Q: What does LDA give for a Rh atom occupying a Cd lattice site in chalcopyrite CdSnP$_{2}$ (1 in 8) (remark: doubtful: it includes the strain energy of another functional's geometry)?
A: The substitution energy is 0.2 eV.

Task: estimate the WC result for an Al atom occupying a Ge lattice site in YZrGe in I4/mmm, #139 (1 in 10).
Answer: density of electronic states g(E) within roughly 0.4 eV on either side of the Fermi level 1.042 states/eV per atom

Q: What does r2SCAN give for a (001)-oriented Ca$_{3}$Ni$_{4}$In$_{4}$ surface in I$\bar{4}$3m, #217 (11.5 Å film)?
A: The surface energy per unit area is 1.2 J/m2.

Q: What does PBEsol give for a Pd atom occupying a Rh lattice site (site 1 of 2) in RuRh$_{4}$Pt$_{7}$ in P$\bar{3}$m1, #164 (25% Pd)?
A: The density of electronic states g(E) within roughly 0.4 eV on either side of the Fermi level is 1.480 states/eV per atom.

Task: estimate the r2SCAN result for a (110)-oriented CsO surface in Cmce, #64 (8.0 Å film).
Answer: surface energy per unit area 0.3 J/m2

Q: What does PBEsol give for a neutral Ga vacancy in Cr2GaC in R-3m (28-atom cell, from the pure elements)?
A: The E$_{f}$ is 1.9 eV.

Q: What does r2SCAN give for Ga substituting for Co in hcp Co in P63/mmc (1 in 36)?
A: The substitution energy is -0.1 eV.

Task: estimate the r2SCAN result for a neutral Na antisite on the K site in MgZn2-type KNa$_{2}$ (36-atom cell, K-rich).
Answer: E$_{f}$ 0.2 eV

Q: What does PBEsol give for Hf$_{2}$ZrIrAu$_{2}$Al$_{3}$ in Amm2, #38?
A: The density of electronic states g(E) within roughly 0.2 eV on either side of the Fermi level is 0.525 states/eV per atom, the arithmetic mean of the Voigt and Reuss shear moduli is 73.58 GPa, the E$_{Hill}$ is 191.3 GPa, the isotropic Poisson ratio (VRH) is 0.300, the polycrystalline longitudinal sound velocity is 4.694 km s⁻¹ and the aggregate shear-wave velocity V$_{S}$ is 2.510 km s⁻¹.

Q: What does r2SCAN give for a Co atom occupying a Ga lattice site in V$_{2}$GaC in P6$_{3}$/mmc, #194 (1 in 8)?
A: The density of electronic states g(E) within roughly 0.4 eV on either side of the Fermi level is 0.564 states/eV per atom, the spin polarization near E$_{F}$ is -2.66 %, the total magnetic moment per cell is 1.702 μ_B and the largest local magnetic moment (spin contribution) is 1.932 μ_B.

Task: estimate the r2SCAN+rVV10 result for a (11$\bar{2}$0)-oriented BaAlSnH surface in P3m1, #156 (6.9 Å film) (remark: doubtful: it includes the strain energy of another functional's geometry).
Answer: surface energy per unit area 0.9 J/m2

Q: What does PBEsol give for NiTa2Se6 in C2/m?
A: The density of electronic states g(E) within roughly 0.2 eV on either side of the Fermi level is 0.215 states/eV per atom.

Q: What does HSE06 give for a neutral Cr-on-Zn antisite (3-fold site) in CrZnSF5 in P1 (32-atom cell)?
A: The average nearest-neighbor outward relaxation at the defect site is -0.142 angstrom and the maximum change in position of a host atom is 0.814 angstrom.

Task: estimate the LDA result for a neutral vacant As site in ordered AlP$_{0.5}$As$_{0.5}$ in P$\bar{4}$m2, #115 (32-atom cell) (remark: doubtful: the moment doesn't fit the electron count, so bands are partly filled on this k-mesh).
Answer: total magnetic moment per cell 0.850 μ_B and largest local magnetic moment (spin contribution) 0.031 μ_B

Task: estimate the HSE12s result for YTiCu2Pd4 in Pmm2.
Answer: density of electronic states g(E) within roughly 0.4 eV on either side of the Fermi level 0.432 states/eV per atom and mixing energy relative to YTiPd$_{6}$ and YTiCu$_{6}$ in the Pmm2 structure -77.41 meV/atom

Task: estimate the HISS result for ScCuOS in P4/nmm, #129 (remark: doubtful: the cells may differ in a second way, such as a distortion that only some of them made, so their differences needn't come from the stated change).
Answer: calculated energy gap 3.4 eV

Q: What does PBEsol give for a Cl atom occupying an O lattice site (next to 2 Mn and 1 Pd) in a sheet of MnPdO$_{4}$ (1 in 24) (remark: not the ground state; doubtful)?
A: The work function φ is 6.3 eV.

Task: estimate the HSE06 result for In$_{2}$Si$_{2}$O$_{7}$ in Fd$\bar{3}$m, #227.
Answer: calculated largest eigenvalue gap in the neighborhood of the Fermi level 3.776 eV and calculated HOMO-LUMO gap 3.776 eV

Q: What does r2SCAN give for Ag$_{2}$PdCoF$_{6}$ in P$\bar{1}$, #2 (remark: doubtful)?
A: The direction-averaged hole mass m$_{h}$ (harmonic mean) is 5.245 m_0.

Task: estimate the HSE06 result for FeCoPtNi in I-4m2 (remark: doubtful: the cells may be in different spin or electronic states, so their differences needn't come from the stated change).
Answer: density of electronic states g(E) within roughly 0.2 eV on either side of the Fermi level 0.314 states/eV per atom and spin polarization near E$_{F}$ -38.46 %

Task: estimate the HSEsol result for a (100)-oriented Nb$_{2}$WMo$_{6}$ surface in C2/m, #12 (18.2 Å film) (remark: doubtful: it includes the strain energy of another functional's geometry).
Answer: surface energy per unit area 3.6 J/m2

Q: What does r2SCAN give for a Co atom occupying a Ni lattice site (12-fold site) in CeNi$_{9}$Si$_{2}$ in I4$_{1}$/amd, #141 (1 in 18)?
A: The density of electronic states g(E) within roughly 0.4 eV on either side of the Fermi level is 1.077 states/eV per atom.

Q: What does HSE06+D3(BJ) give for NbV$_{3}$S$_{8}$ in Imm2, #44 (remark: doubtful: it includes the strain energy of another functional's geometry)?
A: The mixing energy relative to NbS$_{2}$ and VS$_{2}$ in the P63/mmc structure is -1.044 meV/atom.

Q: What does r2SCAN+rVV10 give for Ta substituting for Zr in ZrMo2O8 in C2/m (1 in 4)?
A: The unit-cell edge length a is 9.581 angstrom, the unit-cell edge length b is 6.009 angstrom, the cell length c is 5.451 angstrom, the average distance from the dopant site to its 6 nearest neighbors is 1.976 angstrom and the relative change in volume per atom is -0.444 %.